DFT results

* Ra2SiO4 (P3m1, #156): HSE06 calculated VBM–CBM gap 2.75 eV
* CaCuN (P42/mmc, #131): PBE total magnetic moment per atom 0.00 μB/atom